We ran r²SCAN ΔSCF on r²SCAN+rVV10 geometries on a surface O atom (bonded to 2 Ga, and to Al of the adsorbate; 0.4 Å below the adsorbate-free surface's top heavy atom) beside intact adsorbed AlMe2Cl on clean amorphous InGaZnO4 surface (coverage 0.86 per nm²) (remark: its lab check passed, but had no case like this; one small patch, and a learned potential made the glass; at best metastable, as a reacted form is lower) and found that its E_B(O 1s) (adsorbate-free surface E_vac = 0, calibrated to one experimental line) is 537.33 eV, its O 1s core-level shift with respect to the substrate line is 1.29 eV, its O 1s core-level shift excluding final-state screening, relative to the same line of the substrate is 0.79 eV and its core-hole screening contribution to the O 1s BE shift relative to the substrate signal is 0.50 eV.
We ran harmonic transition-state theory on r²SCAN+rVV10//rev-vdW-DF2 on the elementary step SiICH2CHCH2* → CH2CHCH2* + SiI* on Si-terminated IrSi(011) (b < a < c setting) (remark: the same calculation in rev-vdW-DF2 missed its lab check on barriers) and found that its lg(k_fwd/s⁻¹) at 200 °C is 0.3, its lg(k_fwd/s⁻¹) at 300 °C is 2.6 and its lg(k_fwd/s⁻¹) at 400 °C is 4.3.
We ran r²SCAN with HSE06 band edges on a Ru interstitial defect in ferroelectric LiNbO3 (in the growth that favours it most, with chemical potentials relative to the elements of 0 eV for Ru) (remark: a lower state may be missing; an unsure finite-size correction; the guest may have taken a host atom's site; not checked against measurements) and found that its formation energy at the VBM for charge state +5 is -12.06 eV, its formation energy at the VBM for charge state +4 is -9.91 eV and its defect formation energy E^f for a mid-gap Fermi level is 0.15 eV.
We ran r²SCAN+rVV10//rev-vdW-DF2 on the reaction MoO2Cl2(g) + 5 SiH2I2(g) → MoSi2(s) + SiCl2(g) + 2 SiO(g) + 5 H2(g) + 10 I(g) (remark: this method missed its lab check, putting depositions too far uphill) and found that its electronic energy of reaction is 20.02 eV, its reaction free energy ΔG(T = 200 °C, p_i = 1 bar for each gas) is 13.74 eV, its reaction free energy ΔG(T = 300 °C, p_i = 1 bar for each gas) is 12.47 eV and its reaction free energy ΔG(T = 400 °C, p_i = 1 bar for each gas) is 11.21 eV.